Simulation summary

Compound	Space group	Functional	Result
MoNi12Zn3	P4/mmm	r2SCAN	mean Bader charge (Mo) 0.80 e; mean Bader charge (Ni) -0.14 e; mean Bader charge (Zn) 0.31 e
Bi4CdSe7	P-3m1	r2SCAN+rVV10	mean Bader charge (Bi) 1.11 e; mean Bader charge (Cd) 0.87 e; mean Bader charge (Se) -0.76 e
C$_{10}$H$_{19}$N$_{2}$O$_{5}$P	P$\bar{1}$	r2SCAN+rVV10	mean Bader charge (C) 0.27 e; mean Bader charge (H) 0.17 e; mean Bader charge (P) 3.87 e; mean Bader charge (O) -1.44 e; mean Bader charge (N) -1.32 e
Ba$_{5}$BiAt$_{5}$	C2/m	r2SCAN+rVV10	mean Bader charge (Ba) 1.25 e; mean Bader charge (Bi) -1.96 e; mean Bader charge (At) -0.86 e
TiV$_{2}$Mo$_{2}$	Cmcm	r2SCAN	mean Bader charge (Ti) 1.06 e; mean Bader charge (V) 0.41 e; mean Bader charge (Mo) -0.94 e
Ba2Pd6GaBi	C2/m	r2SCAN	mean Bader charge (Ba) 1.34 e; mean Bader charge (Pd) -0.50 e; mean Bader charge (Ga) 0.40 e; mean Bader charge (Bi) -0.07 e
La5Sn2As	I4/mcm	r2SCAN	mean Bader charge (La) 1.02 e; mean Bader charge (Sn) -1.63 e; mean Bader charge (As) -1.83 e
Zn$_{5}$Al$_{3}$	R$\bar{3}$m	r2SCAN	mean Bader charge (Zn) -0.36 e; mean Bader charge (Al) 0.60 e
Pd5Ge	Cmmm	r2SCAN	mean Bader charge (Pd) -0.11 e; mean Bader charge (Ge) 0.53 e
WCrAl2	P4mm	r2SCAN	mean Bader charge (W) -1.48 e; mean Bader charge (Cr) -0.19 e; mean Bader charge (Al) 0.84 e
Y$_{3}$HfRu$_{4}$	P4/mmm	r2SCAN	mean Bader charge (Y) 1.50 e; mean Bader charge (Hf) 1.56 e; mean Bader charge (Ru) -1.51 e
Y6Co2In	Immm	r2SCAN	mean Bader charge (Y) 1.08 e; mean Bader charge (Co) -2.02 e; mean Bader charge (In) -2.41 e
ScRh2Ge	Cmcm	r2SCAN	mean Bader charge (Sc) 1.61 e; mean Bader charge (Rh) -0.86 e; mean Bader charge (Ge) 0.11 e
K3IBr2	P-3m1	r2SCAN+rVV10	mean Bader charge (K) 0.83 e; mean Bader charge (I) -0.82 e; mean Bader charge (Br) -0.84 e
Ba2Ga3Al4Sn	P-4m2	r2SCAN	mean Bader charge (Ba) 1.19 e; mean Bader charge (Ga) -1.31 e; mean Bader charge (Al) 0.71 e; mean Bader charge (Sn) -1.29 e
Y$_{4}$NiIn	F$\bar{4}$3m	r2SCAN	mean Bader charge (Y) 1.12 e; mean Bader charge (Ni) -2.54 e; mean Bader charge (In) -1.71 e
C40H28N2NiO6	P-1	r2SCAN+rVV10	mean Bader charge (N) -1.31 e; mean Bader charge (H) 0.07 e; mean Bader charge (Ni) 1.32 e; mean Bader charge (C) 0.16 e; mean Bader charge (O) -1.20 e
TlAuZrTe$_{3}$	P2$_{1}$/m	r2SCAN+rVV10	mean Bader charge (Tl) 0.50 e; mean Bader charge (Au) -0.37 e; mean Bader charge (Zr) 1.78 e; mean Bader charge (Te) -0.64 e
ordered Ta$_{0.5}$Nb$_{0.5}$Rh	P4/mmm	r2SCAN	mean Bader charge (Ta) 1.07 e; mean Bader charge (Nb) 1.04 e; mean Bader charge (Rh) -1.06 e
La$_{3}$SbAs	Pnma	r2SCAN+rVV10	mean Bader charge (La) 1.23 e; mean Bader charge (Sb) -1.81 e; mean Bader charge (As) -1.87 e
RaSrO2	R-3m	r2SCAN	mean Bader charge (Ra) 1.50 e; mean Bader charge (Sr) 1.56 e; mean Bader charge (O) -1.53 e
MoAl	Fd$\bar{3}$m	r2SCAN	mean Bader charge (Mo) -1.01 e; mean Bader charge (Al) 1.01 e
RaLaNiRuO6	I-4	r2SCAN+U	mean Bader charge (Ra) 1.62 e; mean Bader charge (La) 2.18 e; mean Bader charge (Ni) 1.36 e; mean Bader charge (Ru) 2.04 e; mean Bader charge (O) -1.20 e
Ba$_{3}$MnFe$_{2}$O$_{8}$	P$\bar{3}$m1	r2SCAN+U	mean Bader charge (Ba) 1.58 e; mean Bader charge (Mn) 1.98 e; mean Bader charge (Fe) 1.73 e; mean Bader charge (O) -1.27 e
MoFePt$_{2}$	I4/mmm	r2SCAN	mean Bader charge (Mo) 0.96 e; mean Bader charge (Fe) 0.61 e; mean Bader charge (Pt) -0.78 e
C2H4O	P21/c	r2SCAN+rVV10	mean Bader charge (C) 0.35 e; mean Bader charge (H) 0.08 e; mean Bader charge (O) -1.00 e
C$_{8}$H$_{12}$O$_{5}$	P$\bar{1}$	r2SCAN+rVV10	mean Bader charge (C) 0.43 e; mean Bader charge (H) 0.11 e; mean Bader charge (O) -0.95 e
Pd3(AsO4)2	P-1	r2SCAN	mean Bader charge (Pd) 1.02 e; mean Bader charge (As) 2.78 e; mean Bader charge (O) -1.08 e
ScAlGe$_{2}$	I4/mmm	r2SCAN	mean Bader charge (Sc) 1.49 e; mean Bader charge (Al) 0.97 e; mean Bader charge (Ge) -1.23 e
ordered Cd$_{0.25}$Zn$_{0.75}$S	P$\bar{4}$3m	r2SCAN	mean Bader charge (Cd) 0.92 e; mean Bader charge (Zn) 0.97 e; mean Bader charge (S) -0.96 e
CaMgAl	Pmmn	r2SCAN	mean Bader charge (Ca) 1.32 e; mean Bader charge (Mg) 1.29 e; mean Bader charge (Al) -2.61 e
YMnInS3	Pnma	r2SCAN+rVV10	mean Bader charge (Y) 2.00 e; mean Bader charge (Mn) 1.13 e; mean Bader charge (In) 0.69 e; mean Bader charge (S) -1.27 e